{"compound": "HgTiO3", "space_group": "R-3c", "method": "r²SCAN", "energy above hull [meV/atom]": 73, "cohesive energy [eV/atom]": 4.82, "density [g/cm³]": 8.62, "formation energy with spin-orbit coupling [eV/atom]": -2.078}